crystal & symmetry & system & theory & remark & result \\
\hline
Cu2NiSn4 (010) surface & C2/m & 6.2 Å thick layer & DFT-r2SCAN & - & work function Φ 4.47 eV \\
Hf3S4Se4Zr & P2/m & point defect V(Se)[0] (next to 1 Hf and 2 Zr), 24-atom host supercell & HSE06+D3(BJ) & doubtful: the moment doesn't fit the electron count, so bands are partly filled on this k-mesh & calculated largest energy gap near the Fermi level 0.350 eV; calculated E_LUMO − E_HOMO 0.000 eV; net magnetic moment of the simulation cell (spin only) 1.5 μ_B; largest single-site spin moment (m_max) 0.240 μ_B \\
AgCs2F6Sc & Fm-3m & - & DFT-PBEsol & - & ΔEf -2.94 eV atom⁻¹ \\
Al3Ir2NiTi3 & P-62m & point defect Ga(Al), 1 of 9 replaced & HSE12s & - & DOS near EF (about ±0.4 eV) 0.163 states/eV per atom \\
In3N7Sc3Y & Cm & point defect V(In)[0] (site 1 of 3), 42-atom host supercell & SCAN+rVV10 & doubtful: the moment doesn't fit the electron count, so bands are partly filled on this k-mesh & net magnetic moment of the simulation cell (spin only) 2.853 μ_B; largest single-site spin moment (m_max) 0.381 μ_B \\
AuCu3Al2 & C2/c & neutral Al vacancy, 48-atom cell & DFT-r2SCAN & - & DOS near EF (about ±0.4 eV) 0.231 states/eV per atom \\
Pt8Sb & I4/mmm & point defect V(Pt)[0] (next to 11 Pt and 1 Sb), supercell of 27 atoms, under antimony-rich conditions & DFT-PBEsol & - & energy of formation 0.91 eV \\
BaCa2OSb2Sr & I4mm & - & MS0 & doubtful: it includes the strain energy of another functional's geometry & ΔEf -1.74 eV atom⁻¹ \\